Relaxed structures from a DFT study of the gas-phase ligand exchange WH(O)2Cl + BH3 → WH2(O)2 + BH2Cl

They can include metastable forms and fragments. Learned potentials proposed many of the starting structures.

An intermediate (1 B, 1 Cl, 4 H, 2 O and 1 W atoms, singlet), relaxed in ωB97X-D3(BJ):
9
pbc="F F F"
W 1.072 0.025 -0.422
Cl 2.476 1.509 0.605
H 2.227 -1.064 0.163
O 1.3 -0.081 -2.074
O -0.665 0.507 0.127
B -1.957 0.278 0.473
H -2.421 -0.815 0.298
H -2.58 1.191 0.94
H 0.549 -1.551 -0.11

The reactants' complex (1 B, 1 Cl, 4 H, 2 O and 1 W atoms, singlet), relaxed in ωB97X-D3(BJ):
9
pbc="F F F"
W 0.572 -0.329 0.714
Cl -0.243 0.605 2.613
H 0.321 -0.443 -1.199
O 2.196 0.121 0.559
O 0.537 -2.01 0.905
B -0.666 0.36 -0.981
H -1.189 0.6 -2.019
H -1.381 -0.246 -0.167
H -0.147 1.341 -0.424

An intermediate (1 B, 1 Cl, 4 H, 2 O and 1 W atoms, singlet), relaxed in ωB97X-D3(BJ):
9
pbc="F F F"
W 1.046 -0.149 -0.045
Cl -0.253 1.036 1.629
H 0.662 -0.992 -1.481
O 2.15 0.967 -0.684
O 1.886 -1.377 0.767
B -1.289 0.246 0.158
H -2.458 0.43 0.246
H -0.774 0.784 -0.829
H -0.969 -0.946 0.239
